* WO3 in Cmcm, (010) in-plane biaxial strain of +1.6%: GGA-PBE (remark: doubtful) harmonic average of the effective mass of holes over crystal directions 1.721 m0
* GaAlO3 in R3c, +1% uniaxial strain parallel to [0001]: GLLB-SC harmonic average of the effective mass of holes over crystal directions 1.642 m0
* NiPS3 in C2/m, (001) biaxial strain, ε_∥ = +1%, ε_⊥ = 0: DFT-LDA (remark: doubtful: the gap is so narrow that the bands may be inverted) harmonic average of the effective mass of holes over crystal directions 0.717 m0
* GeSi4C5 in I-4m2, (001) biaxial strain, ε_∥ = +2.4%, ε_⊥ = 0: GFN1-xTB (tight binding) (remark: doubtful) harmonic average of the effective mass of holes over crystal directions 0.700 m0